Computed values

YScAlInN4 (Cm); DFT (PBEsol); average electron effective mass 0.47 m0
BaScTe3 (C2/m); HISS+SOC; average electron effective mass 0.52 m0
SnPt3S8 (P2/m); rVV10; average electron effective mass 0.45 m0
KTaO3 (Amm2); DFT (PBEsol); average electron effective mass 0.38 m0; vs expt.: KTaO3 (Pm-3m): electron mass 0.5 m_e (density-of-states, degenerate n-type, Schottky barrier tunnelling)
Ca6SeTe2S3 (C2); GLLB-SC (remark: doubtful); average electron effective mass 0.43 m0
AgBiF4 (I41md); DFT (r2SCAN); average electron effective mass 2.32 m0
Sc2Te3 (P21/m); WC (remark: doubtful: the gap is so narrow that the bands may be inverted); average electron effective mass 0.65 m0
InSeO3F (P2_1/m); DFT (LDA); average electron effective mass 0.57 m0
MgZn2S2Se (Imm2); DFT (LDA); average electron effective mass 0.16 m0
Bi2Sb2STe5 (P2/m); TASK; average electron effective mass 0.14 m0
HgSe (Pnma); r²SCAN+D3(BJ); average electron effective mass 0.14 m0; vs expt.: HgSe (zinc blende, F-43m): electron mass 0.03 m_e
LaScV2O8 (I-4m2); DFT (PBEsol); average electron effective mass 1.14 m0
CaThI6 (C2/m); DFT (r2SCAN); average electron effective mass 1.07 m0
ThOHCl (R-3m), two-dimensional (2D) nanosheet, 1 layer; r²SCAN+D3(BJ); average electron effective mass 3.15 m0
Re2SSe2Te (P-1), sheet, 2 layers; r²SCAN+D3(BJ); average electron effective mass 1.83 m0
Cd4HgS4Te (Imm2); DFT (r2SCAN); average electron effective mass 0.10 m0
In4S3Se3 (Pm), two-dimensional (2D) nanosheet, 1 layer; HSE06+D3(BJ) (remark: doubtful); average electron effective mass 0.94 m0
Zn3CdHg2S6 (P1); DFT (LDA); average electron effective mass 0.08 m0
K4CuAgSbBi (Cm); DFT (r2SCAN) (remark: doubtful: two programs disagree under PBEsol); average electron effective mass 0.33 m0
Ga4Se3S (Cm), sheet, 2 layers; r²SCAN+D4 (remark: doubtful); average electron effective mass 0.33 m0
LaLuAl2O6 (P4/mmm); DFT (r2SCAN); average electron effective mass 0.51 m0
SiGeBi2Te6 (P31m); BEEF-vdW; average electron effective mass 0.13 m0
Ag2CdSiTe4 (I-42m); DFT (PBEsol) (remark: doubtful: the gap is so narrow that the bands may be inverted); average electron effective mass 0.04 m0
HgZn4Te5 (I-4m2); r²SCAN+D3(BJ)+SOC; average electron effective mass 0.08 m0
MoSeTe (P63mc), sheet, 2 layers; DFT (LDA) (remark: doubtful); average electron effective mass 0.62 m0
InGa3Se3S (Pm), sheet, 1 layer; r²SCAN+D4+SOC; average electron effective mass 0.21 m0
Cd4Te3Se (P-43m); DFT (PBEsol); average electron effective mass 0.05 m0
CdBe2Se3 (Cc); MS0; average electron effective mass 0.24 m0
CsKLi2Cd2O4 (Cm); mBJ; average electron effective mass 0.50 m0
HgZn3S3Se (R3m); DFT (PBEsol); average electron effective mass 0.10 m0
MgGeF4 (P1), two-dimensional (2D) nanosheet, 2 layers; rVV10; average electron effective mass 1.64 m0
La2Si2O7 (P4_32_12); r²SCAN+D3(BJ)-ATM; average electron effective mass 2.99 m0